Calculated properties

[r2SCAN meta-GGA] Rb2CaBr4 in C2/m, No. 12, Br-site S (next to 2 Ca), 1/20 substitution: substitutional energy = 2.7 eV
[DFT (PBEsol)] ZrAuGa2 in P4/mmm, No. 123, Ga-site Cd, 1/16 substitution (remark: doubtful): substitutional energy = 0.6 eV